clean W(110), reaction Mo(NMe2)4 → C8H23MoN4* + H* (by C-H scission; Mo(NMe2)4 = tetrakis(dimethylamido)molybdenum) at a full inhibitor layer of aniline (bound by aniline → C6H6N* + ½ H2; 2.7 per nm²), less one molecule per cell,, 1.48 nm² supercell, gas pressure 10 Pa | transition-state theory on rev-vdW-DF2//r2SCAN+rVV10 (remark: not checked against measurements; an unconfirmed saddle; assumes that the H is carried off; its electronic state is in doubt; with estimated vibrations) | log10(r_net / s⁻¹) per site at 150 °C, competing reactions neglected -3.6 | log10(r_net / s⁻¹) per site at 250 °C, competing reactions neglected -4.1 | log10(r_net / s⁻¹) per site at 350 °C, competing reactions neglected -4.4
amorphous SiO2 with 4.1 OH per 100 Å² of surface, reaction [C2H3O2]* + Mo(MeCp)(CO)2(NO) → [C2H3O2]Mo(MeCp)(CO)(NO)* + CO (Mo(MeCp)(CO)2(NO) = dicarbonyl(methylcyclopentadienyl)(nitrosyl)molybdenum) at a full inhibitor layer of acetic acid (bound by AcOH + OH* → C2H3O2* + H2O; 3.4 per nm²), 1.45 nm² supercell, gas pressure 10 Pa | transition-state theory on HSE06-D3(BJ)//r2SCAN+rVV10 (remark: not checked against measurements; from a constrained structure, not a true saddle; one patch of a glass that a learned potential made; the slab has a lower form; with estimated vibrations) | log10(r_net / s⁻¹) per site at 150 °C, competing reactions neglected -11.6 | log10(r_net / s⁻¹) per site at 250 °C, competing reactions neglected -9.6 | log10(r_net / s⁻¹) per site at 350 °C, competing reactions neglected -8.2
clean Cu(111), reaction AlH3(NMe3) → AlH3* + NMe3* (AlH3(NMe3) = trihydrido(trimethylamine)aluminium) at a full inhibitor layer of butanethiol (bound by BuSH → C4H9S* + ½ H2; 6.1 per nm²), 1.48 nm² supercell, gas pressure 10 Pa | transition-state theory on optB88-vdW//r2SCAN+rVV10 (remark: not checked against measurements; a by-product's leaving isn't counted; a higher saddle may lie on the way; an unconfirmed saddle; includes a rearrangement of the surface; other bonds change too; the inhibitors move aside, over an unknown barrier; with estimated vibrations) | log10(r_net / s⁻¹) per site at 150 °C, competing reactions neglected -25.2 | log10(r_net / s⁻¹) per site at 250 °C, competing reactions neglected -20.4 | log10(r_net / s⁻¹) per site at 350 °C, competing reactions neglected -17.1
clean Ru(0001), reaction Ru(EtCp)2 → C14H17Ru* + H* (by C-H scission; Ru(EtCp)2 = bis(ethylcyclopentadienyl)ruthenium) at a full inhibitor layer of butylsilane (bound by SiH3(nBu) → SiC4H10* + H2; 6.3 per nm²), less one molecule per cell,, 1.57 nm² supercell, gas pressure 10 Pa | transition-state theory on rev-vdW-DF2//r2SCAN+rVV10 (remark: not checked against measurements; from a constrained structure, not a true saddle; the final products' energy is unknown; the reference layer relaxed to a lower form; with estimated vibrations) | log10(r_net / s⁻¹) per site at 150 °C, competing reactions neglected -51.3 | log10(r_net / s⁻¹) per site at 250 °C, competing reactions neglected -41.8 | log10(r_net / s⁻¹) per site at 350 °C, competing reactions neglected -35.3